formula; symmetry; system; method; remark; result
Ta2Ni3S8; Pbam; W on Ta's site; r2SCAN with HSE06 band edges; further charges may be stable; "(+1/0) thermodynamic transition level above the valence band edge 0.97 eV; (+1/0) thermodynamic transition level below the conduction band edge 0.11 eV"
Ag2HgGeS4; Pc; interstitial H; HSE06; -; "(+1/0) thermodynamic transition level above the valence band edge 1.52 eV; (+1/0) thermodynamic transition level below the conduction band edge 0.01 eV"
BaPdP2O8; No. 12; Pd self-interstitial; r2SCAN with HSE06 band edges; further charges may be stable; "(+2/+1) thermodynamic transition level above the valence band edge 1.25 eV; (+2/+1) thermodynamic transition level below the conduction band edge 1.36 eV; (+1/0) thermodynamic transition level above the valence band edge 2.22 eV; (+1/0) thermodynamic transition level below the conduction band edge 0.38 eV"
Ag2GaAlTe4; I-4; Ag on Ga's site; r2SCAN+rVV10 with HSE06 band edges; further charges may be stable; "(-1/-2) thermodynamic transition level above the valence band edge 0.86 eV; (-1/-2) thermodynamic transition level below the conduction band edge 0.78 eV"
sapphire (aluminum oxide); -; vacancy on the O sublattice paired with Hf incorporated on the Al sublattice; HSE06; -; "(0/-1) thermodynamic transition level above the valence band edge 6.56 eV; (0/-1) thermodynamic transition level below the conduction band edge 1.54 eV; (-1/-2) thermodynamic transition level above the valence band edge 7.29 eV; (-1/-2) thermodynamic transition level below the conduction band edge 0.82 eV; (-2/-3) thermodynamic transition level above the valence band edge 7.73 eV; (-2/-3) thermodynamic transition level below the conduction band edge 0.37 eV"
diamond cubic silicon; No. 227; C in an interstitial position paired with a substitutional As impurity; HSE06; at or just beyond a band edge in HSE06; "(+2/+1) thermodynamic transition level above the valence band edge -0.09 eV; (+2/+1) thermodynamic transition level below the conduction band edge 1.23 eV"
Cd2SeS; P-4m2; S vacancy; r2SCAN+rVV10 with HSE06 band edges; -; "(+2/0) thermodynamic transition level above the valence band edge 1.06 eV; (+2/0) thermodynamic transition level below the conduction band edge 0.70 eV"
MoTmO4F; No. 12; F-on-O antisite defect, site 4i at 0.26 0 0.45; HSE06; 4f levels left out; "(+1/0) thermodynamic transition level above the valence band edge 3.76 eV; (+1/0) thermodynamic transition level below the conduction band edge 1.46 eV"
cubic antiperovskite Na3OCl; -; Cl self-interstitial; DD-RSH-CAM; -; "(+1/-1) thermodynamic transition level above the valence band edge 2.65 eV; (+1/-1) thermodynamic transition level below the conduction band edge 3.33 eV"
silicon disulfide (SiS2); No. 14; P incorporated on the S sublattice, site 4e at 0.25 0.14 0.49; r2SCAN+rVV10 with HSE06 band edges; -; "(+1/0) thermodynamic transition level above the valence band edge 1.10 eV; (+1/0) thermodynamic transition level below the conduction band edge 2.99 eV; (0/-1) thermodynamic transition level above the valence band edge 2.24 eV; (0/-1) thermodynamic transition level below the conduction band edge 1.84 eV"
w-aluminum nitride; -; Ru incorporated on the Al sublattice; HSE06; -; "(-1/-2) thermodynamic transition level above the valence band edge 4.33 eV; (-1/-2) thermodynamic transition level below the conduction band edge 1.27 eV"
wolframite indium tantalate; No. 13; O self-interstitial; r2SCAN with HSE06 band edges; -; "(+2/+1) thermodynamic transition level above the valence band edge 0.64 eV; (+2/+1) thermodynamic transition level below the conduction band edge 4.66 eV; (+1/0) thermodynamic transition level above the valence band edge 1.25 eV; (+1/0) thermodynamic transition level below the conduction band edge 4.05 eV; (0/-2) thermodynamic transition level above the valence band edge 2.88 eV; (0/-2) thermodynamic transition level below the conduction band edge 2.42 eV"